compound	case	method	remark	reactive adsorption energy relative to the gas-phase molecule (negative = exothermic) [eV]
acetylacetone (enol) adsorbed on Si(110), with one H on each top Si atom	coverage 0.80 per nm², reacted: C5H9O2 (with H from the surface, on Si), 1 C-H bond opened and 1 C-H bond formed	ωB97M-V//r²SCAN+rVV10	not checked against measurements; other products may be lower	-1.30
MeCHO adsorbed on amorphous SiO2 with 4.1 Si-CH3 per nm²	coverage 0.69 per nm², reacted: C3H7O (with CH3 from the surface, on Si)	rev-vdW-DF2//r²SCAN+rVV10	not checked against measurements; one small patch, and a learned potential made the glass; other products may be lower	-1.81
CF2 adsorbed on hydroxylated monoclinic HfO2(001), with 7.6 bridging OH per nm²	coverage 0.95 per nm², reacted: split into CF (on Hf and O) and F (on Hf), 1 C-F bond opened	ωB97M-V//r²SCAN+rVV10	not checked against measurements; other products may be lower	-2.88